Calculated properties

[HSE06] amorphous SiO2/amorphous InGaZnO4 heterostructure, O atom (bonded to 1 H at 0.96 Å and 2 In at 2.10 to 2.19 Å; bonded to the added H; 4.0 Å into the amorphous InGaZnO4 from the interface) at an O vacancy with added 2 H (charge +4; 6.0 Å into the amorphous InGaZnO4 from the interface) in a stack (remark: one small model of the interface; includes a wider rearrangement of the stack; an unsure alignment; the passivant doesn't stay bonded at the defect): ground-state intrinsic atomic orbital charge q_IAO of O = -0.74 e
[HSE06] amorphous Al2O3/amorphous InGaZnO4 heterostructure, O atom (bonded to 1 Zn at 1.93 Å, 2 Ga at 1.99 to 2.10 Å and 1 In at 2.14 Å; 2.4 Å from the defect's centre; 3.9 Å into the amorphous InGaZnO4 from the interface) at an O vacancy (charge 0; 3.9 Å into the amorphous InGaZnO4 from the interface) in a stack (remark: one small model of the interface; includes a wider rearrangement of the stack): ground-state intrinsic atomic orbital charge q_IAO of O = -0.91 e
[HSE06] amorphous Al2O3 on cubic bixbyite In2O3(001), O atom (bonded to 1 Al at 1.74 Å and 2 In at 2.08 to 2.20 Å; 3.1 Å from the defect's centre; 0.1 Å into the bixbyite In2O3 from the interface) at an O vacancy with added F (charge +1; 1.4 Å into the amorphous Al2O3 from the interface) in a stack (remark: one small model of the interface): ground-state intrinsic atomic orbital charge q_IAO of O = -0.86 e
[HSE06] non-crystalline Al2O3 on the (-201) plane of beta-phase Ga2O3, O atom (bonded to 2 Al at 1.83 to 1.85 Å and 1 Ga at 2.02 Å; 4.4 Å from the defect's centre; 1.0 Å into the amorphous Al2O3 from the interface) at an O vacancy (charge +2; 0.8 Å into the β-Ga2O3 from the interface) in a stack (remark: one small model of the interface; the glass has partly ordered; includes a wider rearrangement of the stack): ground-state intrinsic atomic orbital charge q_IAO of O = -0.86 e
[HSE06] Al2O3/Si(001) interface, O atom (bonded to 3 Al at 1.72 to 2.02 Å; 2.4 Å from the defect's centre; 2.3 Å into the amorphous Al2O3 from the interface) at an O vacancy (charge 0; 3.8 Å into the amorphous Al2O3 from the interface) in a stack (remark: one small model of the interface; includes a wider rearrangement of the stack): ground-state intrinsic atomic orbital charge q_IAO of O = -0.91 e
[HSE06] amorphous Al2O3/amorphous InGa3Zn2O8 heterostructure, O atom (bonded to 2 Ga at 1.84 to 1.93 Å and 1 In at 2.16 Å; 1.5 Å from the defect's centre; 6.6 Å into the amorphous InGa3Zn2O8 from the interface) at an O vacancy (charge +2; 6.5 Å into the amorphous InGa3Zn2O8 from the interface) in a stack (remark: one small model of the interface; includes a wider rearrangement of the stack; atoms move off their sites): ground-state intrinsic atomic orbital charge q_IAO of O = -0.78 e
[HSE06] Si(001) with an overlayer of SiO2 (model 4), O atom (bonded to 2 Si at 1.63 to 1.64 Å with an angle of 130°; 2.0 Å from the defect's centre; 2.4 Å into the amorphous SiO2 from the interface) at a Si dangling bond (backed by three O) with added F (charge 0; 4.0 Å into the amorphous SiO2 from the interface) in a stack (remark: one small model of the interface): ground-state intrinsic atomic orbital charge q_IAO of O = -0.92 e
[HSE06 on HSE06+D3(BJ) geometries] monolayer WS2 capped with amorphous HfO2, O atom (bonded to 1 H at 0.96 Å and 2 Hf at 2.09 to 2.26 Å; bonded to the added H; 1.3 Å into the amorphous HfO2 from the interface) at interstitial H (charge +1; 0.5 Å into the amorphous HfO2 from the interface) in a stack (remark: one small model of the interface): ground-state intrinsic atomic orbital charge q_IAO of O = -0.77 e